Calculated properties

PBEsol ΔSCF on r2SCAN+rVV10 geometries run on bare InP(110) surface, surface In atom (bonded to 3 P, and to F of the adsorbate; 0.3 Å below the adsorbate-free surface's top heavy atom) beside the adsorbed product of the step WF6 → WF5* + F*, adsorbate coverage of 0.68 per nm² (remark: its lab check passed, but had no case like this; the product may have lower forms) finished: In 3d5/2 chemical shift referenced to the substrate's own In 3d5/2 line = -0.08 eV
PBEsol ΔSCF on r2SCAN+rVV10 geometries run on bare monoclinic ZrO2(-111), In atom (bonded to 3 C, and to O of the surface) of intact adsorbed InMe3, coverage 0.75 per nm² (remark: not checked against measurements) finished: XPS chemical shift of In 3d5/2 referenced to In bound to 3 C in gaseous In(CH3)3 = -1.70 eV
HSE06 ΔSCF on r2SCAN+rVV10 geometries run on OH-terminated α-quartz SiO2(0001) with 9.7 OH nm⁻² as geminal silanols, In atom (in C2H6In; bonded to 2 C, and to 2 O of the surface) of the adsorbed product of the step O-H* + InMe3 → O-InMe2* + CH4, adsorbate coverage of 0.70 per nm² (remark: not checked against measurements; the product may have lower forms) finished: XPS chemical shift of In 3d5/2 referenced to In bound to 3 C in gaseous In(CH3)3 = 0.05 eV
HSE06 ΔSCF on r2SCAN+rVV10 geometries run on bare bixbyite In2O3(111), surface In atom (bonded to 5 O, and to Cl of the adsorbate; 1.3 Å below the adsorbate-free surface's top heavy atom) beside intact adsorbed MoO2Cl2, coverage 0.56 per nm² (remark: its lab check passed, but had no case like this; at best metastable, as a reacted form is lower) finished: In 3d5/2 chemical shift referenced to the substrate's own In 3d5/2 line = 0.55 eV
PBEsol ΔSCF on r2SCAN+rVV10 geometries run on bixbyite (Ia-3) Y2O3 with a hydroxylated (111) face carrying bridging OH at an areal density of 3.1 nm⁻², In atom (in C2H6In; bonded to 2 C, and to 2 O of the surface) of the adsorbed product of the step O-H* + InMe3 → O-InMe2* + CH4, adsorbate coverage of 0.52 per nm² (remark: not checked against measurements; the product may have lower forms) finished: XPS chemical shift of In 3d5/2 referenced to In bound to 3 C in gaseous In(CH3)3 = -2.13 eV